Calculated properties

Crystal & Symmetry & Method & Crystal density [g/cm³] & Decomposition energy ΔEd (compound minus competing phases) [meV/atom] & Cohesive energy Ec [eV atom⁻¹] & D(EF) [per eV per atom] \\
\hline
CoIrO4 & #65 & r2SCAN & 9.09 & 8 & 4.93 & 0.42 \\